Calculated properties

## tetragonal BaO2 [I4/mmm], (110) surface, ending in BaO2 over BaO2, from the bulk band edges
r2SCAN meta-GGA results
CBM depth below vacuum: 0.85 eV

## rubidium copper chloride (RbCuCl3) [C2/c], (110) slab, RbCl termination above Rb, from the bulk band edges
HSE06 hybrid DFT results
CBM depth below vacuum: 3.96 eV

## H10Mn3N4O2S8Sb4(010) surface [P-1], Mn termination above HS, from the bulk band edges
HSE06 hybrid DFT results
CBM depth below vacuum: 3.63 eV

## BaSr3Bi2O [I4mm], (107) surface, ending in Bi over Sr (out of SrO) and Sr, from the bulk band edges
r²SCAN+rVV10 results
CBM depth below vacuum: 2.98 eV

## monoclinic As2Te3(201) surface, Te termination above Te and As, from the bulk band edges
r²SCAN+rVV10 results
CBM depth below vacuum: 4.39 eV

## BiTaO4 [P-1], (01-1) surface, ending in O over O and TaO, from the bulk band edges
HSE06 hybrid DFT results
CBM depth below vacuum: 4.43 eV

## Ba2CoCu2O2S2(105) surface [I4/mmm], half a plane of O termination above Cu, from the bulk band edges
r2SCAN meta-GGA results
CBM depth below vacuum: 2.65 eV

## strontium molybdenum oxide (Sr4MoO6) [C2/c], (001) slab, O termination above 2 Sr, from the bulk band edges
r²SCAN+U results
CBM depth below vacuum: 0.68 eV

## AgBHg2S4(010) surface [Pmn2_1], S termination above Ag, from the bulk band edges
HSE06 hybrid DFT results
CBM depth below vacuum: 5.04 eV

## SnB2S4 [P21/c], (110) surface, ending in SnB over SnS, from the bulk band edges
r2SCAN meta-GGA results
CBM depth below vacuum: 3.40 eV

## indium gallium vanadium fluoride (InGaVF6) [P312], (0001) slab, half a plane of In termination above 3 F, from the bulk band edges
HSE06 hybrid DFT results
CBM depth below vacuum: 1.71 eV

## FO4PV(110) surface [C2/c], half a plane of V termination above O, from the bulk band edges
HSE06 hybrid DFT results
CBM depth below vacuum: 6.91 eV